DFT results

Ca on the Si site (CaSi) in 4H-silicon carbide (4H polytype, quasi-cubic (k) Si site, charge -2) was studied in r2SCAN + T-matrix (remark: not checked against measurements; the defect's scattering is probably a little low; a charged defect's resonance can depend on the cell's size), where its f_res,min from the phonon scattering phase shifts, sharp or broad resonance equals 5.0 THz.
the gas-phase protolysis Rh(C2H4)2(acac) + HBr → Rh(C2H4)2Br + Hacac (Hacac: acetylacetone (enol), acac: acetylacetonate) was studied in PBE0-D3(BJ)//ωB97X-D3(BJ) (remark: the same calculation in ωB97M-V missed its lab check on transition metals' reaction enthalpies), where its reaction enthalpy ΔHr (298 K) equals 26.8 kJ/mol.
Within HSE06 on r2SCAN geometries, Si:Mg (Fd-3m, [Mg] = 7.7×10²⁰ cm⁻³, 1.56% of Si sites) (periodic array of neutral dopants, at the undoped r2SCAN lattice, no spin-orbit coupling) (remark: not checked against measurements; a negative gap means that bands overlap; its carriers are neither clearly free nor bound) is found to have a theoretical Eg between filled and empty bands (doped supercell, sampled k-points) of -0.299 eV.
the vapor-phase conversion of Ru(CH2CHCHCH2)(CO)2 into RuH(CH2CHCHCH2)(CH3)(CO)2 via CH4 oxidative addition was studied in ωB97M-V//ωB97X-D3(BJ) (remark: this method missed its lab check on activation energies), where its enthalpy of the singlet transition state for step 2 of 2 relative to the separated reactants at 298 K equals 54.7 kJ/mol.